DFT results

The etch step (*O)3SiF + CHF3(g) → (*O)2SiF2 + *OCHF2 (CHF3 breaking the Si-O back bond) on amorphous SiO2 with 4.1 OH per nm² (at the Si that starts bonded to F at 1.58, O at 1.60, O at 1.61 and O at 1.63 Å, whose 1.63 Å bond breaks, 1.45 nm² cell) was studied in r²SCAN+rVV10 (remark: one patch of a glass that a learned potential made; one site of one small amorphous model; the reference surface relaxed to a lower form; the surface is metastable, as it has a lower form), where its final-state length of the newly formed Si–F bond equals 1.57 angstrom and its final-state length of the newly formed O–C bond equals 1.36 angstrom.
Within r²SCAN+rVV10, the etch step (*O)2(*SiF)SiF + HF(g) → (*O)2SiF2 + *SiHF (HF breaking the Si-Si dimer bond; O inserted in two of its back bonds) on Si(100)-(2×1):F with one F per dimer atom (1.18 nm² cell) is found to have a final-state length of the newly formed Si–F bond of 1.56 angstrom and a final-state length of the newly formed Si–H bond of 1.48 angstrom.
The etch step (*N)3SiF + HF(g) + H2O(g) → (*N)2SiF2 + *NH + H2O(g) (HF breaking the Si-N back bond, with H2O as the proton's relay) on F/NH-terminated a-Si3N4 (4.3 F/nm², 4.3 NH/nm²) (at the Si that starts bonded to F at 1.58, N at 1.73, N at 1.77 and N at 1.80 Å, whose 1.77 Å bond breaks, 1.16 nm² cell) was studied in r²SCAN+rVV10 (remark: its edge-sharing tetrahedra may be unusually reactive; one patch of a glass that a learned potential made; one site of one small amorphous model; the surface is metastable, as it has a lower form), where its final-state length of the newly formed Si–F bond equals 1.59 angstrom and its final-state length of the newly formed N–H bond equals 1.01 angstrom.